With r2SCAN, we obtain for the L12 Al3Sc(111) / 3.5 F atoms per nm² / L12 Al3Sc(111) junction (listed from the bottom up, close-packed rows parallel, the two leads aligned) (remark: an idealized interface) a net Bader charge of the F normalized to interface area of -3.2 e/nm².

Calculations on a contact between two (0001) faces of VSi$_2$ in the C40 structure with 7 fluorine atoms per square nanometer in between (layers listed bottom to top, close-packed directions aligned) with r2SCAN (remark: an idealized interface; a lower structure may exist) yield a net Bader charge of the F normalized to interface area of -5.7 e/nm².

With r2SCAN, we obtain for the fcc Ir(111) / 3.5 F atoms per nm² / fcc Ir(111) junction (listed from the bottom up, close-packed rows parallel, the two leads aligned) (remark: an idealized interface) a net Bader charge of the F normalized to interface area of -2.1 e/nm².

With r2SCAN, we obtain for the interface between two C11b MoSi$_2$(110) slabs with an interlayer of 11.3 F atoms per nm² (layers listed bottom to top, close-packed directions aligned) (remark: an idealized interface) a net Bader charge of the F normalized to interface area of -10.1 e/nm².